First-principles data

We ran r2SCAN on IrZn4 [I4/m] and found that its volume is 13.8 Å³/atom.

When Fe5Ni3 [P4/mmm] is calculated with r2SCAN, the net moment is 2.01 μB/atom. As measured, Fe0.625Ni0.375 (alloy) has a saturation moment per atom of 1.914 μB (2 K, mean moment, mainly fcc).

We ran r2SCAN on the AcSb(100) surface [Fm-3m] and found that its work function is 3.74 eV.

We ran r2SCAN on the Zn8ScIn8Al7O32(110) surface [Fmm2] and found that its surface energy is 1.24 J/m2.

We ran r2SCAN on MnGa7(BF4)8 [P1] and found that its volume is 14.5 Å³/atom.

When Mg4ZnSe5 [P3m1] is calculated with an optimally tuned hybrid (PBE-based), the tuned share of exact exchange at short range is 38.9 % and the spread of the Wannier function that it's tuned on is 2.38 Å².

We ran r²SCAN, harmonic on La3SnN2 [Pmmn] and found that its lowest optical phonon at Γ (negative if imaginary) by r2SCAN is 49 cm⁻¹, its highest phonon at Γ without the LO shift by r2SCAN is 490 cm⁻¹, its lowest phonon among the waves that double the cell (negative if imaginary) by r2SCAN is 24 cm⁻¹, its most imaginary phonon (negative, or 0 if there is none) by r2SCAN is 0 cm⁻¹, its top of the phonon spectrum by r2SCAN is 493 cm⁻¹ and its mean phonon frequency by r2SCAN is 192 cm⁻¹.

When Ba3ZnO4 [R-3c] is calculated with HSE06, the calculated least direct gap is 3.49 eV and the calculated band gap with spin-orbit coupling is 3.46 eV.

When the MgPtCd(10-13) surface [P63/mmc] is calculated with r2SCAN, the surface energy is 1.09 J/m2.

We ran r²SCAN+rVV10 on Ca2Ag5Zn5 [Cmmm] and found that its volume is 18.8 Å³/atom.

When the (110) surface of CoCu3Al4 [Im-3m] (no spin) is calculated with r2SCAN, the surface energy is 1.34 J/m2.

We ran r²SCAN+U on BaSrNiWO6 [P4/nmm] and found that its shear modulus is 80 GPa and its Young's modulus is 203 GPa.